Q: What does harmonic transition-state theory on r2SCAN+rVV10//rev-vdW-DF2 give for the reaction Mo((CH3)3CN)2Cl2* + SiH3* → Mo((CH3)3CN)2Cl* + SiH3Cl* on Mo(110) (remark: the same calculation in rev-vdW-DF2 missed its lab check on barriers; only an estimate, as no saddle converged)?
A: The log10 of the forward rate constant in s⁻¹ (200 °C, per site at unit coverages) is 4.3, the log10 of the forward rate constant in s⁻¹ (300 °C, per site at unit coverages) is 5.6, the log10 of the forward rate constant in s⁻¹ (400 °C, per site at unit coverages) is 6.5 and the log10 of the backward rate constant in s⁻¹ (300 °C, per site at unit coverages) is 12.6.

Q: What does harmonic transition-state theory on r2SCAN+rVV10//rev-vdW-DF2 give for decomposition of adsorbed RhCl(PF₃)₂ to adsorbed RhCl(PF₃) and adsorbed PF₃ on Rh(111) with 2.5 preadsorbed Cl atoms per nm² (surface cell area 1.57 nm²) (remark: the same calculation in rev-vdW-DF2 missed its lab check on clean surfaces' barriers; it may split as it lands; no saddle, as the path falls straight to the products; the slab's lower magnetic state isn't used; may be too fast, as any rise to the separated fragments isn't counted)?
A: The log10 of the forward rate constant in s⁻¹ (200 °C) is 13.0, the log10 of the forward rate constant in s⁻¹ (300 °C) is 13.1 and the log10 of the forward rate constant in s⁻¹ (400 °C) is 13.1.

Task: estimate the harmonic transition-state theory on optB88-vdW//rev-vdW-DF2 result for the NH₃* + Br* -> NH₂* + HBr* step on the Si-terminated NbSi₂(101̄2) slab (remark: the same calculation in rev-vdW-DF2 missed its lab check on barriers).
Answer: log10 of the forward rate constant in s⁻¹ (200 °C, per site at unit coverages) -0.1, log10 of the forward rate constant in s⁻¹ (300 °C, per site at unit coverages) 2.1, log10 of the forward rate constant in s⁻¹ (400 °C, per site at unit coverages) 3.7 and log10 of the backward rate constant in s⁻¹ (300 °C, per site at unit coverages) 8.3

Q: What does harmonic transition-state theory on r2SCAN+rVV10//rev-vdW-DF2 give for SiF₂N(CH₃)₂* → SiFN(CH₃)₂* + F* on the Si-terminated Mo₃Si(110) surface (remark: the same calculation in rev-vdW-DF2 missed its lab check on barriers)?
A: The log10 of the forward rate constant in s⁻¹ (200 °C) is 3.9, the log10 of the forward rate constant in s⁻¹ (300 °C) is 5.5, the log10 of the forward rate constant in s⁻¹ (400 °C) is 6.5 and the log10 of the backward rate constant in s⁻¹ (300 °C, per site at unit coverages) is 9.7.

Q: What does harmonic transition-state theory on rev-vdW-DF2 give for splitting of CHCCHCC* into CHCC* + CHC* on the mixed aluminum/iridium-terminated IrAl(110) surface (remark: this method missed its lab check on barriers)?
A: The log10 of the forward rate constant in s⁻¹ (200 °C) is -9.3, the log10 of the forward rate constant in s⁻¹ (300 °C) is -5.3, the log10 of the forward rate constant in s⁻¹ (400 °C) is -2.5 and the log10 of the backward rate constant in s⁻¹ (300 °C, per site at unit coverages) is 3.3.

Q: What does harmonic transition-state theory on optB88-vdW//rev-vdW-DF2 give for the decomposition of surface-bound CH₂OH to surface-bound HCHO and hydrogen adatom on Ni(111) (remark: the same calculation in rev-vdW-DF2 missed its lab check on barriers)?
A: The log10 of the forward rate constant in s⁻¹ (200 °C) is 7.5, the log10 of the forward rate constant in s⁻¹ (300 °C) is 8.5, the log10 of the forward rate constant in s⁻¹ (400 °C) is 9.2 and the log10 of the backward rate constant in s⁻¹ (300 °C, per site at unit coverages) is 4.2.

Q: What does harmonic transition-state theory on optB88-vdW//rev-vdW-DF2 give for the reaction CH3C* → CH2C* + H* on Ir(211) (remark: the same calculation in rev-vdW-DF2 missed its lab check on barriers)?
A: The log10 of the forward rate constant in s⁻¹ (200 °C) is 6.4, the log10 of the forward rate constant in s⁻¹ (300 °C) is 7.5, the log10 of the forward rate constant in s⁻¹ (400 °C) is 8.2 and the log10 of the backward rate constant in s⁻¹ (300 °C, per site at unit coverages) is 6.2.

Task: estimate the harmonic transition-state theory on optB88-vdW//rev-vdW-DF2 result for the CH₃I* → CH₃* + I* step on the Si-terminated RhSi(011) slab (MnP prototype, axes b < a < c) (remark: the same calculation in rev-vdW-DF2 missed its lab check on barriers).
Answer: log10 of the forward rate constant in s⁻¹ (200 °C) 6.6, log10 of the forward rate constant in s⁻¹ (300 °C) 7.5, log10 of the forward rate constant in s⁻¹ (400 °C) 8.2, log10 of the backward rate constant in s⁻¹ (300 °C, per site at unit coverages) -6.1 and log10 of the reaction probability per collision from the gas (300 °C) -1.6

Q: What does harmonic transition-state theory on RPBE//rev-vdW-DF2 give for the surface reaction AlFI₂* → AlFI* + I* on the Al-terminated γ-TiAl(110) surface?
A: The log10 of the forward rate constant in s⁻¹ (200 °C) is 10.6, the log10 of the forward rate constant in s⁻¹ (300 °C) is 10.9, the log10 of the forward rate constant in s⁻¹ (400 °C) is 11.1, the log10 of the backward rate constant in s⁻¹ (300 °C, per site at unit coverages) is 11.5 and the log10 of the reaction probability per collision from the gas (300 °C) is 0.0.

Task: estimate the harmonic transition-state theory on r2SCAN+rVV10//rev-vdW-DF2 result for the reaction CN* → C* + N* on Mo/N-terminated β-Mo2N(001) (remark: the same calculation in rev-vdW-DF2 missed its lab check on barriers; a lower path, on which other bonds change too, may exist).
Answer: log10 of the forward rate constant in s⁻¹ (200 °C) -7.9, log10 of the forward rate constant in s⁻¹ (300 °C) -4.2, log10 of the forward rate constant in s⁻¹ (400 °C) -1.6 and log10 of the backward rate constant in s⁻¹ (300 °C, per site at unit coverages) -12.2

Task: estimate the harmonic transition-state theory on optB88-vdW//rev-vdW-DF2 result for the TaBr₅* + H* -> TaBr₄* + HBr* step on the Si-terminated TaSi₂(101̄2) slab (remark: the same calculation in rev-vdW-DF2 missed its lab check on barriers; the barrier may be far too high, as the path may not begin at the reactant's lowest pose).
Answer: log10 of the forward rate constant in s⁻¹ (200 °C, per site at unit coverages) 1.0, log10 of the forward rate constant in s⁻¹ (300 °C, per site at unit coverages) 3.2, log10 of the forward rate constant in s⁻¹ (400 °C, per site at unit coverages) 4.7 and log10 of the backward rate constant in s⁻¹ (300 °C, per site at unit coverages) 7.5

Task: estimate the harmonic transition-state theory on rev-vdW-DF2 result for the step in which adsorbed N₂H₄ and adsorbed O react to give adsorbed NH₂NH and adsorbed OH on Ru(101̄1) (remark: this method missed its lab check on barriers; the barrier may be too low, as DFT didn't follow the whole path).
Answer: log10 of the forward rate constant in s⁻¹ (200 °C, per site at unit coverages) 7.8, log10 of the forward rate constant in s⁻¹ (300 °C, per site at unit coverages) 8.6, log10 of the forward rate constant in s⁻¹ (400 °C, per site at unit coverages) 9.2 and log10 of the backward rate constant in s⁻¹ (300 °C, per site at unit coverages) 6.0

Task: estimate the harmonic transition-state theory on RPBE//rev-vdW-DF2 result for the WCl₂* + H* -> WCl* + HCl* step on the Si-terminated tetragonal WSi₂(112) slab.
Answer: log10 of the forward rate constant in s⁻¹ (200 °C, per site at unit coverages) -3.6, log10 of the forward rate constant in s⁻¹ (300 °C, per site at unit coverages) -0.7, log10 of the forward rate constant in s⁻¹ (400 °C, per site at unit coverages) 1.4 and log10 of the backward rate constant in s⁻¹ (300 °C, per site at unit coverages) 8.9

Q: What does harmonic transition-state theory on optB88-vdW//rev-vdW-DF2 give for HCHO* dissociation to CH₂* + O* on the TiN(100) surface exposing both N and Ti (remark: the same calculation in rev-vdW-DF2 missed its lab check on barriers; the barrier may be too low, as DFT didn't follow the whole path)?
A: The log10 of the forward rate constant in s⁻¹ (200 °C) is 3.7, the log10 of the forward rate constant in s⁻¹ (300 °C) is 5.4, the log10 of the forward rate constant in s⁻¹ (400 °C) is 6.6, the log10 of the backward rate constant in s⁻¹ (300 °C, per site at unit coverages) is 6.7 and the log10 of the reaction probability per collision from the gas (300 °C) is -0.3.

Task: estimate the harmonic transition-state theory on optB88-vdW//rev-vdW-DF2 result for the reaction SiOH* → OH* + Si* on Si-terminated tetragonal MoSi2(112) (remark: the same calculation in rev-vdW-DF2 missed its lab check on barriers; the surface itself rearranges).
Answer: log10 of the forward rate constant in s⁻¹ (200 °C) 6.1, log10 of the forward rate constant in s⁻¹ (300 °C) 7.2 and log10 of the forward rate constant in s⁻¹ (400 °C) 8.0

Q: What does harmonic transition-state theory on rev-vdW-DF2 give for CH₃CH* dissociation to CH₃C* + H* on the CoSi(100) surface exposing both Co and Si (remark: this method missed its lab check on barriers)?
A: The log10 of the forward rate constant in s⁻¹ (200 °C) is 7.3, the log10 of the forward rate constant in s⁻¹ (300 °C) is 8.4, the log10 of the forward rate constant in s⁻¹ (400 °C) is 9.2 and the log10 of the backward rate constant in s⁻¹ (300 °C, per site at unit coverages) is 9.8.

Task: estimate the harmonic transition-state theory on rev-vdW-DF2 result for Ni(CH₂CHCH₂)₂* dissociation to Ni(CH₂CHCH₂)(CH₂CHCH)* + H* on the NiAl(110) surface exposing both Al and Ni (remark: this method missed its lab check on barriers).
Answer: log10 of the forward rate constant in s⁻¹ (200 °C) 7.4, log10 of the forward rate constant in s⁻¹ (300 °C) 8.4, log10 of the forward rate constant in s⁻¹ (400 °C) 9.1, log10 of the backward rate constant in s⁻¹ (300 °C, per site at unit coverages) 3.3 and log10 of the reaction probability per collision from the gas (300 °C) -1.1

Q: What does harmonic transition-state theory on optB88-vdW//rev-vdW-DF2 give for SiH₂OH(a) → SiHOH(a) + H(a) on the (110) face of CsCl-prototype RuSi terminated by both Ru and Si (remark: the same calculation in rev-vdW-DF2 missed its lab check on barriers)?
A: The log10 of the forward rate constant in s⁻¹ (200 °C) is 8.5, the log10 of the forward rate constant in s⁻¹ (300 °C) is 9.4, the log10 of the forward rate constant in s⁻¹ (400 °C) is 10.1 and the log10 of the backward rate constant in s⁻¹ (300 °C, per site at unit coverages) is 11.2.

Q: What does harmonic transition-state theory on rev-vdW-DF2 give for the reaction CH3CH(CH3)CH3* → CH3C(CH3)CH3* + H* on N-terminated ε-TaN(10-11) (remark: this method missed its lab check on barriers)?
A: The log10 of the forward rate constant in s⁻¹ (200 °C) is 8.3, the log10 of the forward rate constant in s⁻¹ (300 °C) is 9.0, the log10 of the forward rate constant in s⁻¹ (400 °C) is 9.5, the log10 of the backward rate constant in s⁻¹ (300 °C, per site at unit coverages) is 4.2 and the log10 of the reaction probability per collision from the gas (300 °C) is -1.3.

Q: What does harmonic transition-state theory on rev-vdW-DF2 give for CHOH* dissociation to COH* + H* on the Ti₅Si₃(0001) surface exposing both Si and Ti (remark: this method missed its lab check on barriers; the program warned about an electronic state; the saddle is mainly another motion than the bond's breaking)?
A: The log10 of the forward rate constant in s⁻¹ (200 °C) is 4.8, the log10 of the forward rate constant in s⁻¹ (300 °C) is 6.3, the log10 of the forward rate constant in s⁻¹ (400 °C) is 7.3 and the log10 of the backward rate constant in s⁻¹ (300 °C, per site at unit coverages) is -1.7.

Q: What does harmonic transition-state theory on optB88-vdW//rev-vdW-DF2 give for the reaction Hf(N(CH3)2)2(NH2)* → Hf(N(CH3)2)2* + NH2* on Hf/N-terminated HfN(100) (remark: the same calculation in rev-vdW-DF2 missed its lab check on barriers; the program warned about an electronic state)?
A: The log10 of the forward rate constant in s⁻¹ (200 °C) is 5.5, the log10 of the forward rate constant in s⁻¹ (300 °C) is 6.9, the log10 of the forward rate constant in s⁻¹ (400 °C) is 7.9 and the log10 of the backward rate constant in s⁻¹ (300 °C, per site at unit coverages) is 8.9.

Q: What does harmonic transition-state theory on RPBE//rev-vdW-DF2 give for CHCCHO* → HCO* + CHC* on Co(0001)?
A: The log10 of the forward rate constant in s⁻¹ (200 °C) is 5.3, the log10 of the forward rate constant in s⁻¹ (300 °C) is 6.7, the log10 of the forward rate constant in s⁻¹ (400 °C) is 7.7, the log10 of the backward rate constant in s⁻¹ (300 °C, per site at unit coverages) is 9.1 and the log10 of the reaction probability per collision from the gas (300 °C) is 0.0.

Q: What does harmonic transition-state theory on optB88-vdW//rev-vdW-DF2 give for CHCHCHCCH* → CHCHCCH* + CH* on Si-terminated IrSi(011) (b < a < c) (remark: the same calculation in rev-vdW-DF2 missed its lab check on barriers)?
A: The log10 of the forward rate constant in s⁻¹ (200 °C) is -2.5, the log10 of the forward rate constant in s⁻¹ (300 °C) is 0.3, the log10 of the forward rate constant in s⁻¹ (400 °C) is 2.2 and the log10 of the backward rate constant in s⁻¹ (300 °C, per site at unit coverages) is 5.9.

Task: estimate the harmonic transition-state theory on RPBE//rev-vdW-DF2 result for the reaction Rh(CH3CH(CH2)CH3)Cl2* → RhCl2* + CH3CH(CH2)CH3* on Al/Rh-terminated RhAl(110).
Answer: log10 of the forward rate constant in s⁻¹ (200 °C) 1.8, log10 of the forward rate constant in s⁻¹ (300 °C) 3.7, log10 of the forward rate constant in s⁻¹ (400 °C) 5.1 and log10 of the backward rate constant in s⁻¹ (300 °C, per site at unit coverages) 2.1

Task: estimate the harmonic transition-state theory on RPBE//rev-vdW-DF2 result for the reaction Ti(CH3)Cp2* → TiCp2* + CH3* on Al-terminated Al3Ti(110) (remark: only an estimate, as no saddle converged).
Answer: log10 of the forward rate constant in s⁻¹ (200 °C) 12.4, log10 of the forward rate constant in s⁻¹ (300 °C) 12.5 and log10 of the forward rate constant in s⁻¹ (400 °C) 12.5

Task: estimate the harmonic transition-state theory on r2SCAN+rVV10//rev-vdW-DF2 result for the decomposition of adsorbed SiHI to adsorbed SiI and adsorbed H on silicon-terminated TiSi(210) (indexed with b < c < a) (remark: the same calculation in rev-vdW-DF2 missed its lab check on barriers).
Answer: log10 of the forward rate constant in s⁻¹ (200 °C) 8.7, log10 of the forward rate constant in s⁻¹ (300 °C) 9.6, log10 of the forward rate constant in s⁻¹ (400 °C) 10.2 and log10 of the backward rate constant in s⁻¹ (300 °C, per site at unit coverages) 11.8

Task: estimate the harmonic transition-state theory on optB88-vdW//rev-vdW-DF2 result for Al(CH₃CH(CH₂)CH₃)2(MeC(NMe)2)* dissociation to Al(CH₃CH(CH₂)CH₃)(MeC(NMe)2)* + CH₃CH(CH₂)CH₃* on Al/Sc-terminated Al₃Sc(111) (Me-amd: N,N'-dimethylacetamidinate) (remark: the same calculation in rev-vdW-DF2 missed its lab check on barriers).
Answer: log10 of the forward rate constant in s⁻¹ (200 °C) 5.2, log10 of the forward rate constant in s⁻¹ (300 °C) 6.4, log10 of the forward rate constant in s⁻¹ (400 °C) 7.3, log10 of the backward rate constant in s⁻¹ (300 °C, per site at unit coverages) 2.2 and log10 of the reaction probability per collision from the gas (300 °C) -0.4

Q: What does harmonic transition-state theory on optB88-vdW//rev-vdW-DF2 give for CF₃C(O)₂CHC(O)O* → CF₃C(O)O* + CHC(O)O* on Cu(111) (remark: the same calculation in rev-vdW-DF2 missed its lab check on barriers)?
A: The log10 of the forward rate constant in s⁻¹ (200 °C) is 6.9, the log10 of the forward rate constant in s⁻¹ (300 °C) is 8.1, the log10 of the forward rate constant in s⁻¹ (400 °C) is 9.0 and the log10 of the backward rate constant in s⁻¹ (300 °C, per site at unit coverages) is 2.8.

Task: estimate the harmonic transition-state theory on r2SCAN+rVV10//rev-vdW-DF2 result for the step in which adsorbed Al(CH₃)₂ and adsorbed CuCl react to give adsorbed Al(CH₃)₂Cl and adsorbed Cu on Al-terminated θ-CuAl₂(001) (remark: the same calculation in rev-vdW-DF2 missed its lab check on barriers; the saddle is only one stage's, and another may be higher; a lower minimum lies just before the saddle; DFT didn't follow the whole path).
Answer: log10 of the forward rate constant in s⁻¹ (200 °C, per site at unit coverages) 12.2, log10 of the forward rate constant in s⁻¹ (300 °C, per site at unit coverages) 12.5 and log10 of the forward rate constant in s⁻¹ (400 °C, per site at unit coverages) 12.7

Q: What does harmonic transition-state theory on RPBE//rev-vdW-DF2 give for the surface reaction SiClF* → SiF* + Cl* on the Si-terminated PtSi(011) surface (axes b < a < c)?
A: The log10 of the forward rate constant in s⁻¹ (200 °C) is 7.3, the log10 of the forward rate constant in s⁻¹ (300 °C) is 8.2, the log10 of the forward rate constant in s⁻¹ (400 °C) is 8.8 and the log10 of the backward rate constant in s⁻¹ (300 °C, per site at unit coverages) is 4.8.

Q: What does harmonic transition-state theory on RPBE//rev-vdW-DF2 give for the reaction Ni(Me-amd)2* → Ni(CH3NC(CH3)NCH2)(Me-amd)* + H* on Ni/Si-terminated NiSi(111) (Me-amd: N,N'-dimethylacetamidinate)?
A: The log10 of the forward rate constant in s⁻¹ (200 °C) is -1.2, the log10 of the forward rate constant in s⁻¹ (300 °C) is 1.2, the log10 of the forward rate constant in s⁻¹ (400 °C) is 2.9, the log10 of the backward rate constant in s⁻¹ (300 °C, per site at unit coverages) is -9.5 and the log10 of the reaction probability per collision from the gas (300 °C) is -1.4.

Task: estimate the harmonic transition-state theory on optB88-vdW//rev-vdW-DF2 result for CCCCC* → CCCC* + C* on Al-terminated RuAl(100) (remark: the same calculation in rev-vdW-DF2 missed its lab check on barriers; a much lower path may exist).
Answer: log10 of the forward rate constant in s⁻¹ (200 °C) -7.8, log10 of the forward rate constant in s⁻¹ (300 °C) -4.1, log10 of the forward rate constant in s⁻¹ (400 °C) -1.4 and log10 of the backward rate constant in s⁻¹ (300 °C, per site at unit coverages) 4.9